Calculated properties

Pt5Ni3Ge2Si6 (Pm) by AM05 => computed VBM–CBM gap 0.00 eV
Ag5Ge2 (R-3m, #166), -1% (10-10) biaxial strain by PBEsol => lattice parameter a 4.503 angstrom, lattice parameter c 21.49 angstrom, crystal density 9.158 g/cm^3, mean nearest-neighbour (NN) spacing 2.645 angstrom, shortest bond length from Ag to its first coordination sphere 2.602 angstrom, maximum distance from Ag to its first-shell neighbors 3.531 angstrom
WTe2, 2D form, in-plane εxx = εyy = +0.75% by Stillinger-Weber (force field) => elastic strain energy 1.321 meV per atom, average in-plane stress (tensile positive) 0.754 N/m
TaV4N5 (R-3m, #166), pressure: 8 GPa by PBE => electronic DOS in a window of about ±0.2 eV centered on the Fermi energy 0.721 states/eV per atom